formula, space group, functional, remark, E_f [eV per atom]
CaMg₂As₂, P3̄m1, DFT-PBE, -, -0.95
In₆NBr₃, Fm3̄m, PET-OMat-S (machine-learned potential), -, 0.00
GaAl₂As₂Sb, Cm, WC, doubtful: it includes the strain energy of another functional's geometry, -0.29
Sr2TiNbO6, P4/mmm, MS2, doubtful: it includes the strain energy of another functional's geometry, -3.13
Mn₂BiBr, P3m1, DFT (LDA), -, 0.38
IrNiGe₄, I4/mcm, DFT-PBE, -, -0.15
CuTlC₂O₆, R3̄, DFT-PBE, -, -1.04
In₃GaAl₂N₆, P3m1, PET-OMat-S (machine-learned potential), -, -0.45
MnFeNi₂, Pmmm, LAK, doubtful: it includes the strain energy of another functional's geometry, 0.09
HfVO4, P-4m2, DFT-PBE, doubtful: it includes the strain energy of another functional's geometry, -2.77
TmFeSn₂, Immm, DFT-PBE, -, -0.23
KLaHf₂O₆, Pmm2, DFT (LDA), -, -3.70
ZrMo₅N₆, C2/m, PET-OMAD-S (machine-learned potential), -, -0.76
NbMo₂VS₈, P6̄m2, PBE+D3(BJ), -, -1.03
TiWS₃Se, P3m1, DFT (LDA), -, -1.20
ZrTi2VSi8, Pmm2, DFT-r2SCAN, -, -0.49
Hf₄Nb₃, Imm2, PET-OMat-S (machine-learned potential), -, 0.17
LiYTe2, R3m, DFT-r2SCAN, -, -1.26
Al₄Te₂SeS, P31m, r2SCAN+D3(BJ), doubtful: it includes the strain energy of another functional's geometry, -0.62
Cd₂SSe, R3̄m, DFT (LDA), -, -0.51
Ga4NPAs2, I-4, PBE+D4, -, -0.32
NaHgCl₂, P4/mmm, PET-OMat-S (machine-learned potential), -, -1.15
Zr4PdPt3Si4, Pm, WC, doubtful: it includes the strain energy of another functional's geometry, -1.17
TiTaRu₂, Fm3̄m, PET-OMAD-S (machine-learned potential), -, -0.54